Simulation summary

Task: estimate the PBEsol result for a slab model of the (100) surface of CaMgGa₂Al (thickness t ≈ 11 Å).
Answer: a-axis length 4.251 angstrom, b-axis lattice constant 11.38 angstrom, mean nearest-neighbour distance 2.690 angstrom and distance between the outermost atomic planes 9.033 angstrom